Nb2 Re1 Se8 W1 in Cm, no. 8 / r2SCAN+D3(BJ) / average bond length from Re to its 6 closest atoms 2.521 Å / average bond length from W to its 6 closest atoms 2.536 Å
SnReS4 in Cm / rVV10 / average bond length from Re to its 6 closest atoms 2.469 Å